Computed values

formula; symmetry; case; functional; volume change on inserting one H atom [Å3]; M_tot(host cell + one H atom) − M_tot(host cell) [μ_B]
Al3BO6; P2_1; point defect H_i; DFT-LDA; 10.6; 0.00
orthorhombic calcium hafnate; -; point defect H_i; r²SCAN; 3.4; 1